According to DFT-r2SCAN, the tellurium-tellurium pair (Te_Si–Te_Si) in diamond cubic Si (Fd-3m) (net spin moment: 1 μB for charge +1, 0 μB for charge 0) (remark: depends on the cell's size) has a configuration coordinate displacement ΔQ for the +1/0 transition of 0.85 amu^½ Å and a largest atomic displacement between the +1 and 0 charge states of 0.05 Å. At the HISS level, the vacancy-vacancy pair (Vac_Zr–Vac_O) in HfZrO4 (Pc) (on the O sublattice with 1 Hf and 2 Zr neighbours, average bond length 2.11 Å, total magnetization 1 μB for q = -1 and 0 μB for q = -2) (remark: one charge is never the lowest (negative U)) shows a configuration coordinate displacement ΔQ for the -1/-2 transition of 3.50 amu^½ Å and a largest atomic displacement between the -1 and -2 charge states of 0.24 Å. At the DFT-r2SCAN level, substitutional iron on the yttrium site in cubic Y2O3 (Ia-3) (Y site with 6 O ligands, mean bond length 2.28 Å, net spin moment 4 μB when the charge is -1 and 3 μB when it is -2, metastable geometry at charge -1) shows a configuration coordinate displacement ΔQ for the -1/-2 transition of 2.97 amu^½ Å and a largest atomic displacement between the -1 and -2 charge states of 0.29 Å. At the DFT-r2SCAN level, Mn on Ti's site in rutile TiO2 (P42/mnm) (net spin 3 μB at charge 0 and 4 μB at charge -1) (remark: depends on the cell's size) shows a configuration coordinate displacement ΔQ for the 0/-1 transition of 1.95 amu^½ Å and a largest atomic displacement between the 0 and -1 charge states of 0.13 Å. According to DFT-HSE06, substitutional selenium on the oxygen site in β-Ga2O3 (3-fold Ga-coordinated O site, mean distance 1.91 Å, total magnetic moment 1 μB for q = +1 and 0 μB for q = 0) (remark: one charge is never the lowest (negative U)) has a configuration coordinate displacement ΔQ for the +1/0 transition of 2.77 amu^½ Å and a largest atomic displacement between the +1 and 0 charge states of 0.21 Å. At the DFT-HSE06 level, substitutional titanium on the zirconium site in monoclinic ZrO2 (P21/c) (net spin moment: 0 μB for charge 0, 1 μB for charge -1) shows a configuration coordinate displacement ΔQ for the 0/-1 transition of 1.56 amu^½ Å and a largest atomic displacement between the 0 and -1 charge states of 0.14 Å. According to DD-r2SCAN, the vacancy-magnesium pair (Vac_Al–Mg_Al) in wurtzite AlN (total spin moment of 1 μB in the +1 charge state and 2 μB in the 0 charge state, with a metastable structure in the 0 charge state) (remark: one charge is never the lowest (negative U); the same atoms are lower as another defect; the spin is unsure; may be a broken-symmetry spin state) has a configuration coordinate displacement ΔQ for the +1/0 transition of 1.37 amu^½ Å and a largest atomic displacement between the +1 and 0 charge states of 0.18 Å. At the DFT-HSE06 level, N_O point defect close to the interface of amorphous HfO2 on amorphous SiO2 (0.7 Å deep in the a-HfO2 layer measured from interface 1, bonded to 1 Hf and 1 Si) (remark: one site in one model; a metastable level; this method missed its lab check; includes rebonding) shows a configuration coordinate displacement ΔQ for the +1/0 transition of 11.2 amu^½ Å. According to DFT-HSE06, Zr on Si's site next to interstitial H in α-quartz SiO2 (P3221) (net spin 0 μB at charge +1 and 1 μB at charge 0) (remark: one charge is never the lowest (negative U)) has a configuration coordinate displacement ΔQ for the +1/0 transition of 3.95 amu^½ Å and a largest atomic displacement between the +1 and 0 charge states of 0.35 Å. At the HISS level, the oxygen-vacancy pair (O_i–Vac_Ge) in diamond-cubic Ge (Fd-3m) (net spin moment: 1 μB for charge -1, 0 μB for charge -2) shows a configuration coordinate displacement ΔQ for the -1/-2 transition of 2.59 amu^½ Å and a largest atomic displacement between the -1 and -2 charge states of 0.13 Å. At the DD-r2SCAN level, the tantalum-tin pair (Ta_Hf–Sn_Hf) in monoclinic HfO2 (P21/c) (total spin moment of 0 μB in the +1 charge state and 1 μB in the 0 charge state, with a metastable structure in the 0 charge state) (remark: one charge is never the lowest (negative U)) shows a configuration coordinate displacement ΔQ for the +1/0 transition of 1.76 amu^½ Å and a largest atomic displacement between the +1 and 0 charge states of 0.17 Å. According to HSE06+D3(BJ), an O vacancy in the near-interface region of amorphous HfO2 on a single WS2 layer (at a depth of 6.1 Å in amorphous HfO2 from interface 1, 3-fold coordinated by Hf) (remark: one site in one model; one charge is only metastable; includes a wider rearrangement of the stack; not converged with the cell's size; a lower structure may be missing; this method missed its lab check; includes rebonding) has a configuration coordinate displacement ΔQ for the +2/0 transition of 25.5 amu^½ Å.